First-principles data

TiSn2O6 (P42/mnm) by G0W0 from r²SCAN, before the exciton → calculated QP gap Eg (G₀W₀, no e–h interaction) 3.94 eV
AlAsO4 (I-4) by G0W0 from r²SCAN, before the exciton → calculated QP gap Eg (G₀W₀, no e–h interaction) 8.57 eV
thortveitite-type Ge2In2O7 by G0W0 from r²SCAN, before the exciton → calculated QP gap Eg (G₀W₀, no e–h interaction) 4.57 eV
BaSn3S4 (P21/m) by G0W0 from r²SCAN, before the exciton → calculated QP gap Eg (G₀W₀, no e–h interaction) 1.76 eV